We ran PBEsol on HSE06 geometries on F on O's site next to Mg on Al's site in α-Al2O3 (space group R-3c) (charge +1, spin 1/2, about C1 symmetry, nucleus: Al with 6 O at 1.82 to 2.08 Å, 2.08 Å from the atom with the most spin) (remark: HSE06, which gave the structure, may spread the hole too far) and found that its ²⁷Al CQ is 3.26 MHz and its Voronoi spin population of the atom is -0.003 electrons.
When Si on Al's site next to Y on Al's site in wurtzite AlN (space group P63mc) (charge 0, spin 1/2, about C1 symmetry, nucleus: Al with 4 N at 1.88 to 1.90 Å, 5.28 Å from the atom with the most spin) is calculated with r2SCAN on HSE06 geometries, the ²⁷Al CQ is 2.09 MHz and the Voronoi spin population of the atom is 0.008 electrons.